First-principles data

DFT-PBEsol predicts that the (11$\bar{2}$0) surface plane of zirconium chromium aluminum carbide (ZrCrAlC) (P$\bar{6}$m2, no. 187) (4.6 Å film) has an average nearest-neighbour interatomic distance of 2.184 Å, a slab thickness between the outermost nuclei of 3.301 Å and a min. internuclear distance of 1.914 Å.
MS-B86bl predicts that Y$_{4}$AsP$_{2}$Sb (Cmmm, no. 65) (remark: doubtful: it includes the strain energy of another functional's geometry) has a mixing enthalpy with respect to Cmmm Y$_{4}$As$_{3}$Sb and Cmmm Y$_{4}$P$_{3}$Sb of 16.23 meV per atom.
DFT-PBEsol predicts that Ni$_{5}$In$_{3}$Sn$_{2}$ intermetallic (Cmcm, no. 63) (remark: without LO-TO splitting) has an ω$_{max}$(Γ) of 240 cm⁻¹.
GAM gives V2Si2O7 (C2/m) a maximum local spin moment of 1.999 μ_B.
r²SCAN+SOC gives the neutral Pd vacancy (V$_\text{Pd}$) (site 3 of 3) in strontium platinum palladium phosphide (Sr$_{4}$PtPd$_{5}$P$_{6}$) (Immm, no. 71) (32-atom cell) a density of states within about 0.4 eV of the Fermi energy of 0.339 states/eV per atom.
DFT (LDA) predicts that a neutral N antisite on the C site (N$_\text{C}$) in Zr$_{7}$C$_{2}$N$_{5}$ (P$\bar{1}$, no. 2) (28-atom cell, from the pure elements) (remark: doubtful: it includes the strain energy of another functional's geometry) has a defect formation energy of -2.63 eV.
hybrid DFT (HSE06) gives the neutral Ir vacancy (V$_\text{Ir}$) in ruthenium iridium oxide (RuIrO$_{4}$) (Cmmm, no. 65) (24-atom cell, from the pure elements) (remark: doubtful: it includes the strain energy of another functional's geometry) a defect formation energy of 4.49 eV.
TM gives LaPtPdAl2 (P4/nmm) a density of states within about 0.2 eV of the Fermi energy of 0.745 states/eV per atom.
DFT (r2SCAN) predicts that Mg$_{3}$PdAu$_{5}$Zn$_{3}$ intermetallic (Imm2, no. 44) has a mean atomic volume of 16.1 Å³/atom.
SevenNet-l3i5 (machine-learned potential) gives Ag$_{3}$Cd intermetallic (Pm$\bar{3}$m, no. 221) a mean atomic volume of 18.7 Å³/atom.
EAM (force field) gives FeCoNi$_{5}$Pt intermetallic (Immm, no. 71) a mean atomic volume of 11.2 Å³/atom.
DFT-PBEsol gives a neutral interstitial C atom (C$_\text{i}$) in CaAu$_{2}$Zn$_{5}$ intermetallic (Immm, no. 71) (24-atom cell, from the pure elements) a defect formation energy of 2.54 eV.
SOGGA11 predicts that Sr replacing Mg (Sr$_\text{Mg}$) in wurtz-stannite Cu$_{2}$MgSiS$_{4}$ (1 in 4) has an energy of substitution of -0.94 eV.
DFT (r2SCAN) predicts that MgPbSn2Te4 (P2/m) has an a-axis length of 7.739 Å, a unit-cell parameter b of 4.470 Å and a lattice parameter c of 7.786 Å.
r²SCAN+D3(BJ) gives an AuAsO$_{4}$(100) slab (I$\bar{4}$, no. 82) (12.1 Å film) a calculated direct gap E$_{g}$,dir of 2.071 eV.
DFT (r2SCAN) predicts that the (11$\bar{2}$0) surface plane of sodium gallium silicide (NaGaSi) (P6$_{3}$/mmc, no. 194) (6.1 Å film) has a workfunction of 4.33 eV.